Calculated properties

PET-OMat-S (machine-learned potential) run on InGaAlP3 (Cm) (remark: without LO-TO splitting) finished: highest optical phonon frequency at Γ = 413 1/cm
HSE06@PBE run on SnCdSSe (R3m), 2D form, 2 layers finished: calculated VBM–CBM gap = 1.20 eV
optB86b-vdW run on Pt (Fm-3m) finished: electronic DOS in a window of about ±0.4 eV centered on the Fermi energy = 1.468 states/eV per atom
HSE06 run on Mg3S2Se (P-3m1), As_Se defect, 1 in 4 finished: calculated max. energy gap near EF = 1.841 eV, calculated energy gap between occupied and unoccupied states = 0.000 eV
HSE06 run on CsTlClI (P4mm), neutral Cs-on-Tl antisite, 32-atom cell finished: calculated max. energy gap near EF = 3.430 eV, calculated energy gap between occupied and unoccupied states = 3.430 eV
PBE run on 1T-PtSe2 (P-3m1), sheet, 1 layer finished: ionization potential (IP) = 5.64 eV
PBEsol run on Ni2Si (Pnma), neutral Si vacancy, 24-atom cell, Ni-rich finished: defect formation enthalpy ΔHf = 0.67 eV
PBEsol run on NbAs2 (niobium diarsenide) (C2/m) finished: minimum interatomic distance = 2.453 angstrom
LDA run on Co3Pd (Pmm2), Ni_Pd defect, 1 in 8 finished: ΔE_sub = -0.30 eV
r²SCAN+rVV10 run on SnSTe (P3m1), 2D form, 1 layer finished: electronic DOS in a window of about ±0.2 eV centered on the Fermi energy = 0.302 states/eV per atom
PBEsol run on In5Al2N7 (C2), V_In^0 defect (site 1 of 3), 28-atom cell finished: mean outward relaxation of the nearest neighbours around the defect = 0.207 angstrom, maximum host-atom displacement Δr_max = 0.251 angstrom
PBEsol run on Sc2O2S (scandium oxysulfide) (P6_3/mmc), Ti_Sc defect, 8.33% Ti finished: a-axis lattice constant = 3.501 angstrom, unit-cell edge length c = 12.41 angstrom, mean distance between the dopant and its 4 nearest neighbours = 2.046 angstrom, relative change in volume per atom = -0.847 %
PBE+D3(BJ) run on HfNCl (hafnium nitride chloride) (Pmmn) (remark: doubtful) finished: reciprocal of the direction-averaged inverse hole effective mass = 0.543 m0
PBE run on Ge5SnN8 (Pm), Sn_Ge^0 defect (site 2 of 5), 28-atom cell finished: mean outward relaxation of the nearest neighbours around the defect = 0.138 angstrom, maximum host-atom displacement Δr_max = 0.243 angstrom
PBE0@PBE run on LiAg3Br4 (C2/m) finished: calculated minimum direct band gap = 3.303 eV
HSE03 run on Cu2O (cuprous oxide) (Pn-3m) finished: calculated VBM–CBM gap = 1.84 eV [lab value: band gap 2.17 eV (cuprite)]